Calculated properties

crystal & symmetry & functional & calculated Eg [eV] \\
\hline
NiPtPd₈Bi₂ intermetallic & C2/m, no. 12 & HSE06 & 0.00 \\